Calculated properties

monoclinic ordered SnS₀.₂₅Se₀.₅Te₀.₂₅ in Pm, no. 6 was studied in LAK, where its harmonic mean of the directional hole effective masses equals 0.281 mₑ.
tetragonal PbSi₂N₄ in I4̄2d, no. 122 was studied in GFN1-xTB (tight binding) (remark: doubtful), where its harmonic mean of the directional hole effective masses equals 1.888 mₑ.
rhombohedral ordered Na₀.₅Li₀.₅NbO₃ in R3, no. 146 was studied in DFT (PBE), where its harmonic mean of the directional hole effective masses equals 2.917 mₑ.
Within DFT (PBEsol), rhombohedral Ga₅ScN₆ in R3, no. 146 is found to have a harmonic mean of the directional hole effective masses of 0.551 mₑ.
Within r2SCAN+D3(BJ), tetragonal LaAgTa₂O₇ in I4̄m2, no. 119 (uniaxial [110] strain of -3%) (remark: doubtful) is found to have a harmonic mean of the directional hole effective masses of 3.994 mₑ.
Within DFT (r2SCAN), cubic Sr₂PbHfO₆ in Fm3̄m, no. 225 (remark: doubtful) is found to have a harmonic mean of the directional hole effective masses of 1.261 mₑ.
monoclinic BiSc₃SeTe₅ in Cm, no. 8 was studied in PBE+D3(BJ), where its harmonic mean of the directional hole effective masses equals 0.270 mₑ.
Within DFT (LDA), tetragonal SrPbTi₂O₆ in P4/mmm, no. 123 ((001) plane strained biaxially by +2%, remaining dimensions unchanged) (remark: doubtful) is found to have a harmonic mean of the directional hole effective masses of 1.621 mₑ.
tetragonal La₂YAlO₆ in P4/mmm, no. 123 was studied in DFT (r2SCAN) (remark: doubtful), where its harmonic mean of the directional hole effective masses equals 0.688 mₑ.
MgZn3SSe3 in Pm (+1% biaxial strain in the (001) plane) was studied in DFT (LDA), where its harmonic mean of the directional hole effective masses equals 0.301 mₑ, its energy relative to the unstrained structure equals 0.933 meV atom⁻¹ and its avg. in-plane stress (+ = tension) equals 0.720 GPa.
monoclinic ordered Sn₀.₅Ge₀.₅S₀.₂₅Te₀.₇₅ in Cm, no. 8 was studied in revPBE, where its harmonic mean of the directional hole effective masses equals 0.127 mₑ.
tetragonal LaBiAl₂O₆ in I4̄2m, no. 121 was studied in revPBE (remark: doubtful), where its harmonic mean of the directional hole effective masses equals 1.426 mₑ.